Q: What does MACE-MPA-0+D3(BJ) (machine-learned potential) give for GaO (P41212)?
A: The mean atomic volume is 16.0 Å³ per atom.

Task: estimate the PBEsol result for Cr3Al2B2 (Cmmm) (remark: not the ground state).
Answer: mean atomic volume 10.4 Å³ per atom